DFT results

Task: estimate the PBE result for a freestanding sheet of SnGeNBr.
Answer: E$_{mix}$ (reference: Sn$_2$NBr and Ge$_2$NBr sheets of the same type) 5.649 meV per atom